DFT results

Si0.5Ge0.5(100)-(2×1), with one H on each dimer atom, then modified (added HF: 2.4 per nm²), recoil ejection of SiH2 from the surface, kick along the outward normal to the group SiH2 as a whole, which has 2 Si-Ge bonds to the surface and whose Si lies 2.95 Å below the highest atom, 1.22 nm² cell at 0 K; r²SCAN; mean Si–Ge anchoring bond length, pre-kick 2.38 angstrom; mean silicon-hydrogen bond length within the group before the kick 1.48 angstrom; total QTAIM charge of the group prior to recoil 0.27 e